[PBE0-D3(BJ) on r²SCAN+rVV10 geometries] amorphous silicon oxycarbide with 9% C and no H (modelled as Si42C10O64), one Kr atom, at one cell's bottleneck, in a ring of 7 Si and 7 O atoms, centred 2.28 Å from the nearest atom of the undisturbed glass, closest contact Kr to O 2.65 Å (remark: not checked against measurements; the glass is a bond-switching model): permeation energy barrier ΔE_perm (top of the easiest pathway through the glass, with the free gas as zero) = 1.61 eV, Ea for diffusion (highest transition state on the easiest route through the glass vs. the most stable site) = 1.96 eV
[binary-encounter-Bethe (BEB) theory on Hartree-Fock orbitals with an ωB97M-V threshold] gaseous LuCl3, name: lutetium trichloride (remark: not checked against measurements; Hartree-Fock's electronic state may differ from DFT's): total electron impact ionisation cross-section at 12 eV = 0.0448 Å², total electron impact ionisation cross-section at 15 eV = 1.54 Å², total electron impact ionisation cross-section at 20 eV = 4.82 Å², total electron impact ionisation cross-section at 30 eV = 8.79 Å², total electron impact ionisation cross-section at 50 eV = 12.0 Å², total electron impact ionisation cross-section at 70 eV = 12.7 Å²
[r2SCAN] silicon (Si) (space group Fd-3m), Pb on Si's site at the Lomer edge dislocation, Burgers vector 1/2⟨110⟩, line along ⟨110⟩, glide plane (001), core structure: 5/7 ring, one defect per 15.4 Å of line (remark: the crystal between the cell's cores is strongly sheared): nearest-neighbour distance of Pb in the bulk, charge state 0 = 2.58 Å, q_Löwdin(Pb), bulk, defect charge 0 = 0.08 e, relaxation volume Ω_rel in the bulk for charge state 0 = 14.3 Å³
[r²SCAN-D4//ωB97X-D3(BJ)] dissociative ionization of gas-phase SiF3(NCO) by electron impact to give SiF2(NCO)⁺ + F + 2e⁻ (remark: not checked against measurements): thermodynamic threshold energy at 0 K = 15.24 eV
[B3LYP-D4/C-PCM] second TS of Si-N bond scission by the HF2⁻ ion in aqueous solution (Si(NH2)2(OH)-N(SiH3)2 cluster model of silicon nitride), 3 further explicit waters, etchant at 1 mol/L, associative path; at this point: 2 H transfers: Si-N bond distance (bond to the leaving group) = 1.778 Å, modulus of the imaginary frequency ωi = 654 cm^-1
[scalar-relativistic LDA] isolated Tl⁰–Pb⁰ atom pair, lowest electronic state found, relative to the separated-atom limit (remark: not checked against measurements): potential energy of interaction with the atoms 0.45 Å apart = 8505.2 eV, potential energy of interaction with the atoms 0.5 Å apart = 5958.5 eV, potential energy of interaction with the atoms 0.6 Å apart = 3186.9 eV, potential energy of interaction with the atoms 0.7 Å apart = 1829.2 eV, potential energy of interaction with the atoms 0.8 Å apart = 1090.2 eV, potential energy of interaction with the atoms 0.9 Å apart = 671.1 eV
[HSE06 on r²SCAN geometries] amorphous In-Ga-Zn oxide (In:Ga:Zn = 5:1:3), O atom (bonded to 3 In and 1 Zn; to 3 In without the defect; 2.53 Å from the defect) at interstitial H (charge -1; as H on metal; nearest metals In at 2.0 Å, In at 2.1 Å, In at 2.3 Å, Zn at 2.8 Å and Ga at 3.4 Å) (remark: such values missed their lab check; a learned potential made the glass; usually not the lowest form at this charge; the sign means little, as η is near 1): electric quadrupole coupling constant C_Q of the O-17 nucleus = 3.56 MHz
[r²SCAN+rVV10//rev-vdW-DF2] atomic nitrogen overlayer on the tungsten (110) surface, slab cell with a surface area of 1.14 nm² (remark: the surface itself rearranges; a forced packing, past saturation): integral formation energy per adsorbate at 16.7 nm⁻², referred to gaseous N2 = -1.04 eV
[PBEsol + Boltzmann transport with a constant relaxation time] CeCo4B4-type Rh4YB4, r2SCAN-optimized geometry (remark: the same calculation in r2SCAN missed its lab check on Hall coefficients for a constant mean free path): ordinary low-field Hall coefficient RH for B ∥ a at 295 K (negative for electrons) = -0.866 ×10⁻¹⁰ m³/C, weak-field ordinary Hall constant at 295 K for a c-axis field (positive if hole-like) = -2.69 ×10⁻¹⁰ m³/C, ordinary Hall effect (OHE) coefficient averaged over orientations at 295 K (weak field, negative for electrons) = -1.48 ×10⁻¹⁰ m³/C
[ωB97M-V without VV10//ωB97X-D3(BJ)] gaseous GaBr2, name: gallium dibromide (remark: not checked against measurements): mean static electronic polarizability ⟨α⟩ = 11.7 Å³
[r2SCAN] a-InGaZnO4, O atom (bonded to 1 Ga and 3 Zn; 3.20 Å from the defect) at an O vacancy holding one H (charge -1; as H on metal; the missing O was bonded to 1 In, 1 Ga and 2 Zn; nearest metals Zn at 1.9 Å, Zn at 2.1 Å, In at 2.7 Å, Ga at 2.7 Å and Zn at 3.1 Å) (remark: such values missed their lab check; a learned potential made the glass; metals trap two of the electrons, and in HSE06 such forms are almost never as stable as charge +1): electric quadrupole coupling constant C_Q of the O-17 nucleus = -3.98 MHz, asymmetry parameter of the nuclear quadrupole interaction = 0.80
[r2SCAN] interstitial H at the coincidence interface of C54 TiSi2(001) with Ta-terminated WC-type TaN(0001), interfacial area of 1.38 nm² per solute, 7:19 surface-cell matching, rotated 4.2°, strains of -1.2% and -1.8% applied to TaN, a the shortest and c the longest lattice axis (remark: this method missed its lab check; an idealized interface, with no sites tried inside the TaN; the host has moments that may be an artifact; the conductor would break within itself first): free-surface minus interface segregation energy per solute atom (Rice-Wang, negative = embrittling), with the solute on the TiSi2 fracture surface = -0.11 eV, solute-induced change in the work of separation per unit area, with the solute left on the TiSi2 fracture surface = -0.01 J/m2
[ωB97M-V without VV10//ωB97X-D3(BJ)] gaseous SiF3(dmp), name: (3-dimethylaminopropyl)trifluorosilane: permanent dipole moment = 5.59 D
[rev-vdW-DF2] atomic Rh adsorbed on Rh(111): net Bader charge of the adsorbate = 0.01 e, adsorption-induced work function change at a coverage of one adsorbate per 1.01 nm² = -0.40 eV, highest adsorbate normal-mode frequency (harmonic approximation) = 185 cm^-1
[PBEsol] N impurity at the Σ5 (210)[001] symmetric tilt grain boundary in face-centered cubic Ir, one impurity atom per 0.83 nm² (remark: the same calculation in r2SCAN missed its lab check): E_seg at the most stable segregation site, relative to an interstitial site in bulk Ir (negative if bound) = -1.41 eV
[r²SCAN+rVV10 with HSE06 band edges] α-tin monoxide, Au_i center, growth conditions chosen to minimise the dopant's formation energy, Au chemical potential -0.32 eV referenced to the element (remark: an unsure finite-size correction; a lower state may be missing; not checked against measurements): defect formation energy ΔHD,q (q = +1, EF = EV) = 2.19 eV, formation energy (EF = Eg/2) = 2.33 eV
[ωB97M-V/SMD//B3LYP-D4] the aqueous cleavage of the B-N bond of B(OH)2-NHB(NH2)2 (a cluster model of boron nitride) by water (helped by H3PO4), 3 further explicit waters, etchant at 1 mol/L, associative path (remark: this method missed its lab check; in ωB97M-V/SMD it lies below a neighboring minimum, so is no barrier from that side): Gibbs free energy of the second transition state (H transfer) relative to the separated reactants at 25 °C = 19.3 kJ mol⁻¹
[rev-vdW-DF2] Al(CH3)Cl(ads) on Al3Ta(110) with Al termination (remark: this method missed its lab check): formation energy referenced to solid Al and gas-phase CH4, HCl and H2 = -1.45 eV
[r2SCAN] α-Al2O3 (space group R-3c), interstitial Co, charge +3: ⟨q_Bader⟩ over 6 O atoms at 1.9 Å from the defect centre = -1.49 e, ⟨q_Bader⟩ over 2 Al atoms at 2.3 Å from the defect centre = 2.50 e, ⟨q_Bader⟩ over 6 Al atoms at 2.8 Å from the defect centre = 2.51 e, O Bader charge (one atom, 3.3 Å from the defect center) = -1.67 e
[r²SCAN+rVV10 on rescaled r²SCAN geometries] V2N (space group P-31m), interstitial H, another low site, H next to 6 V and 2 N, 1.96 Å from the nearest ideal V site (remark: not checked against measurements): ΔE without ZPE vs. the lowest-energy r2SCAN site (H next to 6 V and 2 N) = 0.06 eV
[r2SCAN] Hf solute atom at the [1-10]-axis Σ3 symmetric tilt CSL boundary on the (112) plane of bcc Mo, one impurity atom per 0.73 nm² (remark: this method missed its lab check): solute binding energy at the most stable site relative to a substitutional site in bulk Mo, negative if bound = -0.04 eV
[HSE06] HZO (HfZrO4) (space group Pc), Fe_Hf center, polar orthorhombic phase, Hf and Zr in alternate (001) planes, charge 0, spin 3, about C1 symmetry, nucleus: Zr with 7 O at 2.02 to 2.29 Å, 3.69 Å from the atom with the most spin (remark: hardly checked against measurements for such a metal; a lower, rearranged state exists; the isotropic part lacks core polarization): ⁹¹Zr anisotropic hyperfine coupling constant b (A∥ = a + 2b) = -0.26 MHz
[LDA on r²SCAN+rVV10 geometries] a shorted capacitor of polar (Pca21) Hf0.5Zr0.5O2 (001) between Ti-ended TiN(111) electrodes, 8 cation planes thick, ordered alloy, rock-salt TiN strained to fit the film, abrupt single-domain model, polarization counted from cubic fluorite, with 1/2 F added for each outermost cation at its top interface (remark: not checked against measurements): excess energy of the P↑ state over the P↓ state = -0.08 J/m2
[transition-state theory on rev-vdW-DF2//r²SCAN+rVV10] amorphous HfO2 with 6.7 OH/nm², reaction C4H7O2* + H* → C3H8 + CO2* at a full inhibitor layer of butanoic acid (bound by nPrCOOH + OH* → C4H7O2* + H2O; 5.0 per nm²), in-plane cell area 1.19 nm² (remark: r2SCAN+rVV10 missed its lab check on layers' densities and losses; one patch of a glass that a learned potential made; with estimated vibrations): log10 of the forward rate constant in s⁻¹ at 250 °C = -14.3